First-principles data

Compound & Space group & Case & Theory & Remark & Result \\
\hline
amorphous In-Zn oxide (In:Zn = 5:1) & - & O atom (bonded to 3 In and 1 Zn at 2.06 to 2.21 Å), defect-free, quenched sample 5 & r²SCAN with semicore states & such values missed their lab check; a learned potential made the glass & ¹⁷O quadrupole coupling constant (C_Q) 2.74 MHz \\
Si4O5N2-covered Si(001) & - & Si atom (bonded to 3 O at 1.59 to 1.62 Å and 1 N at 1.70 Å; bonded to the added O; 1.1 Å into the amorphous Si4O5N2 from the interface) at interstitial O (charge 0; 0.5 Å into the Si from the interface) in a stack & PBEsol ΔSCF on HSE06 geometries & atoms' shifts narrowly missed their lab check; one small model of the interface; the frozen core made Si's shifts 12% too large in test molecules & Si 2p BE shift vs. the same atom without the defect 0.77 eV; Si 2p initial-state shift referenced to the same atom without the defect 0.18 eV; final-state contribution to the Si 2p core-level shift relative to the same atom without the defect 0.59 eV \\
amorphous In-Ga-O with In:Ga = 3:1 & - & O atom (bonded to 3 In and 1 Ga; 2.88 Å from the defect) at interstitial H (charge +1; as a hydroxyl; nearest metals Ga at 2.4 Å, In at 2.6 Å, In at 2.7 Å, In at 2.8 Å and In at 3.1 Å) & HSE06 on r²SCAN geometries & such values missed their lab check; a learned potential made the glass; the sign means little, as η is near 1 & ¹⁷O quadrupole coupling constant (C_Q) -2.69 MHz \\
amorphous phase of Nb2O5 & - & reaction Nb-O + NH3 → Nb-NH2 + H-O of one molecule with one Nb-O bond, at one typical 2.05 Å bond of the attacked NbO7 unit, leaving O shared by 2 Nb with a bond angle of 110°, molecule adjacent prior to reaction & r²SCAN+rVV10 & a learned potential made the glass; other bonds change too & net atomic charge on the attacked Nb (Bader) 2.85 e; partial charge (Bader) on the leaving O -1.05 e; Bader charge on the N atom of the molecule -1.24 e; q_Bader(transferred H) 0.46 e \\
aqueous cleavage of the Si-O bond of Si(OH)2-O in the ring Si(OH)2O(SiH2O)4 (a cluster model of SiO2) by HF with H3PO4 & - & reactants plus 3 explicit H2O, preformed etchant complex conc. 1 M, associative mechanism & ωB97M-V/C-PCM//B3LYP-D4 & this method missed its lab check & free energy of the pre-reaction complex with respect to the isolated reactants at 25 °C 10.0 kJ mol⁻¹; ΔG_TS1 referenced to the separate reactants (Si–F bond making and H transfer, T = 25 °C) 46.9 kJ mol⁻¹; relative Gibbs energy of intermediate 1 (adduct, 25 °C, separated reactants = 0) 29.6 kJ mol⁻¹; ΔG(separated reactants → adduct Int2) at 25 °C 30.5 kJ mol⁻¹; Gibbs energy ΔG of the Si–O bond-breaking transition state TS3 at 25 °C referenced to infinitely separated reactants 34.4 kJ mol⁻¹; G_rel of the product complex (25 °C, reference: infinitely separated reactants) 13.5 kJ mol⁻¹ \\
AlAs (aluminum arsenide) & F-43m, #216 & Si_Al at the As core of the 30° Shockley partial dislocation, Burgers vector 1/6⟨112⟩, line along ⟨110⟩, glide plane (111), core structure: glide set, with its core atoms paired along the line, one defect per 16.1 Å of line & r²SCAN & this method missed its lab check in Si; includes the potential of a charged line, which depends on the cell & defect–dislocation binding energy for q = +1, positive for attraction 0.07 eV \\
wurtzite AlN & P63mc & B on Al's site next to Zr on Al's site, charge 0, spin 1/2, about C1 symmetry, nucleus: Al with 4 N at 1.87 to 1.91 Å, 3.03 Å from the atom with the most spin & DD-PBE0 on HSE06 geometries & - & ²⁷Al nuclear quadrupole coupling constant (NQCC) -3.03 MHz; net unpaired spin inside the atomic Voronoi polyhedron 0.013 electrons \\
reaction Pt(CH3)2(CO)2* → Pt(CH2)(CH3)(CO)2* + H* on Si-terminated PtSi(011) (axes b < a < c) precovered with 15.8 Si per nm² & - & slab area 1.58 × 10⁻¹⁴ cm² per cell & RPBE//rev-vdW-DF2 & the surface itself rearranges; the search may have missed a lower arrangement of the layer; a lower path, on which other bonds change too, may exist & intrinsic activation energy of the surface step, from the adsorbed reactant 1.56 eV; transition-state energy relative to the gas-phase reactant 1.58 eV \\